Computed values

Within r²SCAN+rVV10, K2SnAs2 (space group Ibam) is found to have a crystallographic density D$_x$ of 3.48 g/cm3, an energy relative to the most stable decomposition products of 14 meV atom⁻¹ and a cohesive energy of 2.82 eV/atom.
potassium manganese chloride (KMnCl$_3$) (space group P4/mbm) was studied in r²SCAN+U, where its crystallographic density D$_x$ equals 2.66 g/cm3 and its energy relative to the most stable decomposition products equals 10 meV atom⁻¹. As measured, KMnCl3 (tetragonal perovskite) has a density of 2.67 g/cm³ (flotation in toluene).
Na$_2$Ba$_2$B$_{10}$O$_{17}$(OH)$_2$ (space group C2) was studied in r²SCAN, where its crystallographic density D$_x$ equals 3.42 g/cm3, its energy relative to the most stable decomposition products equals -8 meV atom⁻¹ and its cohesive energy equals 6.22 eV/atom.
YBiV$_2$O$_8$ (space group I-4) was studied in r²SCAN+rVV10, where its crystallographic density D$_x$ equals 6.02 g/cm3, its energy relative to the most stable decomposition products equals 7 meV atom⁻¹ and its cohesive energy equals 6.04 eV/atom.
Within GGA-PBE, La$_2$IrIn (space group Fm-3m) is found to have a crystallographic density D$_x$ of 9.03 g/cm3, an energy relative to the most stable decomposition products of 214 meV atom⁻¹, a cohesive energy of 4.94 eV/atom and an electronic DOS g(E$_F$) of 0.71 per eV per atom.
Cs2TlAgCl6 (space group Fm-3m) was studied in r²SCAN, where its crystallographic density D$_x$ equals 4.40 g/cm3, its energy relative to the most stable decomposition products equals -26 meV atom⁻¹ and its cohesive energy equals 2.90 eV/atom.
Fe$_2$InCrSe$_6$ (space group P2$_1$/m) was studied in r²SCAN, where its crystallographic density D$_x$ equals 5.10 g/cm3, its cohesive energy equals 3.54 eV/atom and its electronic DOS g(E$_F$) equals 0.15 per eV per atom.
HfNi$_4$P$_2$ (space group P4$_2$/mnm) was studied in r²SCAN, where its crystallographic density D$_x$ equals 9.46 g/cm3, its energy relative to the most stable decomposition products equals -20 meV atom⁻¹, its cohesive energy equals 5.34 eV/atom and its electronic DOS g(E$_F$) equals 0.77 per eV per atom.
Within r²SCAN, Eu2ReH7 (space group Fmm2) is found to have a crystallographic density D$_x$ of 7.08 g/cm3, an energy relative to the most stable decomposition products of -18 meV atom⁻¹ and a cohesive energy of 3.34 eV/atom.
α-titanium was studied in GGA-PBE, where its crystallographic density D$_x$ equals 4.57 g/cm3, its energy relative to the most stable decomposition products equals 5 meV atom⁻¹, its cohesive energy equals 5.28 eV/atom and its electronic DOS g(E$_F$) equals 0.97 per eV per atom. In the lab, it shows a density of 4.5 g/cm³ (α, hexagonal) and a cohesive energy of 468.92 kJ/mol (hcp).
HfMnSi (space group P-62m) was studied in r²SCAN, where its crystallographic density D$_x$ equals 9.21 g/cm3, its cohesive energy equals 5.47 eV/atom and its electronic DOS g(E$_F$) equals 0.346 per eV per atom.
AsTeO4F (space group P4/n) was studied in r²SCAN+rVV10, where its crystallographic density D$_x$ equals 4.78 g/cm3, its energy relative to the most stable decomposition products equals -11 meV atom⁻¹ and its cohesive energy equals 3.98 eV/atom.
Within r²SCAN, Lu2Co2Ga (space group Immm) is found to have a crystallographic density D$_x$ of 10.35 g/cm3, an energy relative to the most stable decomposition products of 29 meV atom⁻¹, a cohesive energy of 4.56 eV/atom and an electronic DOS g(E$_F$) of 0.71 per eV per atom.
Within GGA-PBE, Nb$_3$Fe (space group Pm-3n) is found to have a crystallographic density D$_x$ of 8.46 g/cm3, an energy relative to the most stable decomposition products of 40 meV atom⁻¹, a cohesive energy of 6.49 eV/atom and an electronic DOS g(E$_F$) of 0.90 per eV per atom.
Within GGA-PBE, RbGd2F7 (space group P4/mbm) is found to have a crystallographic density D$_x$ of 5.00 g/cm3, an energy relative to the most stable decomposition products of 44 meV atom⁻¹ and a cohesive energy of 5.41 eV/atom.
Ba$_2$ThHfO$_6$ (space group R-3) was studied in r²SCAN, where its crystallographic density D$_x$ equals 7.90 g/cm3, its energy relative to the most stable decomposition products equals 38 meV atom⁻¹ and its cohesive energy equals 6.96 eV/atom.
LiNi3 (space group Imm2) was studied in r²SCAN, where its crystallographic density D$_x$ equals 7.21 g/cm3, its energy relative to the most stable decomposition products equals 12 meV atom⁻¹, its cohesive energy equals 3.87 eV/atom and its electronic DOS g(E$_F$) equals 0.65 per eV per atom.
Sr$_2$FeSiO$_6$ (space group Fm-3m) was studied in PBE+U, where its crystallographic density D$_x$ equals 5.18 g/cm3 and its electronic DOS g(E$_F$) equals 0.31 per eV per atom.
KLaBiFeO6 (space group P21) was studied in r²SCAN+U, where its crystallographic density D$_x$ equals 6.71 g/cm3 and its energy relative to the most stable decomposition products equals 25 meV atom⁻¹.
Within GGA-PBE, LiAgMgS$_2$ (space group P2/m) is found to have a crystallographic density D$_x$ of 3.25 g/cm3, an energy relative to the most stable decomposition products of 88 meV atom⁻¹ and a cohesive energy of 3.28 eV/atom.
Within r²SCAN+D4, Ge$_2$HS$_4$Cl (space group P1) is found to have a crystallographic density D$_x$ of 2.80 g/cm3 and an energy relative to the most stable decomposition products of 3 meV atom⁻¹.
(SeCl$_3$)(SeO$_3$Cl) (space group P3) was studied in r²SCAN+D4, where its crystallographic density D$_x$ equals 2.41 g/cm3.
Within r²SCAN+U, FeReF$_7$ (space group Cm) is found to have a crystallographic density D$_x$ of 4.86 g/cm3.
Within r²SCAN, NaTlS$_2$ (space group P6$_3$/mmc) is found to have a crystallographic density D$_x$ of 5.32 g/cm3 and a cohesive energy of 2.91 eV/atom.